Task: estimate the PBE+D3 result for an ultrathin sheet of CdGeI4 in Pm, no. 6 (3 monolayers).
Answer: ionization energy 5.82 eV

Task: estimate the PBE+D3(BJ) result for a sheet of Bi2O2ClBr in P21/m (1 layer).
Answer: ionization energy 7.31 eV

Q: What does HSE06 give for the CuPt-type InGaAs2 (11-20) surface (8.3 Å thick film)?
A: The electron affinity is 3.64 eV.

Q: What does r2SCAN+D4 give for a neutral Cd interstitial in CdZn2O3 in Cmc21 (24-atom cell, from the pure elements) (remark: doubtful: it includes the strain energy of another functional's geometry)?
A: The defect formation energy is 3.21 eV.

Q: What does LDA give for In3Ga2P4As in R3m, no. 160 (remark: doubtful: the gap is so narrow that the bands may be inverted)?
A: The hole mass (harmonic mean over directions) is 0.063 m_e.

Task: estimate the PBE result for the (11-20) surface of SrLi4CTe in R3m (6.4 Å film) (remark: doubtful: the cells may differ in a second way, such as a distortion that only some of them made, so their differences needn't come from the stated change).
Answer: ionization energy 2.93 eV

Q: What does PBE give for the MnP-type ZrTe (001) surface (3.5 Å thick film)?
A: The work function is 4.04 eV.

Task: estimate the r²SCAN result for the neutral point defect Vac_Si (site 2 of 2) in SnGe2Si3N8 in C2, no. 5 (supercell size: 28 atoms).
Answer: net spin moment of the cell 4 μB

Task: estimate the PBEsol result for MgCd7S4Te2Se2 in Pm.
Answer: volume 27.6 Å³/atom

Q: What does r²SCAN give for the neutral point defect Vac_Y in YB6 in Pm-3m, no. 221 (supercell size: 28 atoms)?
A: The mean outward shift of the defect site's first shell of neighbours is -0.011 Å and the largest shift of a host atom is 0.013 Å.

Task: estimate the PBE result for the neutral point defect Vac_In (next to 4 P) in In3Ga2P3As2 in Cm, no. 8 (supercell size: 30 atoms) (remark: doubtful).
Answer: net spin moment of the cell 0.229 μB and largest spin moment on one atom 0.030 μB

Q: What does PBEsol give for GeSb2Se4 in R-3m, no. 166?
A: The density of states within about 0.4 eV of the Fermi level is 0.403 states/eV per atom.